- orthorhombic Sc9Cl11 (No. 38): r2SCAN magnetic moment 0.0 μB per atom
- cubic GaIr6Sc (No. 225): PBE magnetic moment 0.0 μB per atom
- K2TlTaS4 (I-42m): r2SCAN+rVV10 magnetic moment 0.0 μB per atom
- hexagonal BeUSi (No. 194): r2SCAN magnetic moment 0.0 μB per atom
- MgGa2Te4 (I-4): r2SCAN+rVV10 magnetic moment 0.0 μB per atom
- VNiSi (Pnma): r2SCAN magnetic moment 0.0 μB per atom
- rhombohedral AuNa3S2 (No. 167): HSE06 magnetic moment 0.0 μB per atom
- Pt2CoGa (I4/mmm): r2SCAN magnetic moment 0.5 μB per atom
- cubic Fe4HfSb (No. 216): r2SCAN magnetic moment 1.5 μB per atom
- monoclinic GaZnSbTe (No. 8): r2SCAN+rVV10 magnetic moment 0.0 μB per atom
- CsOsTeO6 (P4122): r2SCAN+rVV10 magnetic moment 0.3 μB per atom
- tetragonal RhNaAs (No. 139): r2SCAN magnetic moment 0.0 μB per atom
- tetragonal NiCoUSi2 (No. 129): r2SCAN magnetic moment 0.1 μB per atom
- monoclinic FeMnO3 (No. 5): PBE+U magnetic moment 0.0 μB per atom
- BaIrIn4 (Cmcm): r2SCAN magnetic moment 0.0 μB per atom
- monoclinic CrC2O4 (No. 12): r2SCAN+U magnetic moment 0.0 μB per atom
- LiNbO3-type magnesium metastannate: HSE06 magnetic moment 0.0 μB per atom
- cubic ReCrK2O6 (No. 225): r2SCAN+U magnetic moment 0.0 μB per atom
- KIrSe2 (R-3m): PBE magnetic moment 0.0 μB per atom
- orthorhombic ordered Ba0.25Sr0.75O2 (No. 65): r2SCAN magnetic moment 0.0 μB per atom
- NbBr4 (C2/m): PBE+D3 magnetic moment 0.0 μB per atom
- tetragonal Sn2AgSbTe4 (No. 123): r2SCAN+rVV10 magnetic moment 0.0 μB per atom
- Li4Ni3MnO8 (R-3m): r2SCAN (remark: the magnetic order is undecided) magnetic moment 0.1 μB per atom
- monoclinic ReNbO4Cl4 (No. 5): r2SCAN+rVV10 magnetic moment 0.0 μB per atom
- triclinic Pd3Br2Cl4 (No. 2): r2SCAN+rVV10 magnetic moment 0.0 μB per atom
- orthorhombic Fe2LiNaCl6 (No. 31): r2SCAN magnetic moment 0.0 μB per atom
- cubic TiBr2 (titanium(II) bromide) (No. 227): r2SCAN+U+rVV10 magnetic moment 0.0 μB per atom
- monoclinic Cu2BH3S4 (No. 8): HSEsol magnetic moment 0.0 μB per atom
- orthorhombic Be2NF (No. 46): PBE magnetic moment 0.0 μB per atom
- tetragonal UTh8P (No. 139): r2SCAN magnetic moment 0.3 μB per atom
- cubic VNa3Te4 (No. 215): PBE magnetic moment 0.0 μB per atom
- hexagonal PdLaTe (No. 194): PBE magnetic moment 0.0 μB per atom